In-site Ag in bixbyite indium sesquioxide [No. 206] (charge +1, spin 1/2, on the In site with 6 O at a mean 2.18 Å, about Ci symmetry) was studied in HSE06, where its sum of Ag atomic spin populations equals 0.29 electrons, its sum of In atomic spin populations equals -0.01 electrons and its sum of O atomic spin populations equals 0.72 electrons.